r2SCAN+rVV10 run on bare Co(0001) slab, surface Co atom (bonded to 9 Co, and to 2 C of the adsorbate; 0.2 Å above the adsorbate-free surface's top heavy atom) beside intact adsorbed acetylacetone (enol), coverage = 1.19/nm2 finished: shortest Co-Co bond distance = 2.43 Å, max. Co-Co bond distance = 2.54 Å, shortest Co–C_ads bond distance = 2.03 Å, d_max(Co–C) to the adsorbate = 2.19 Å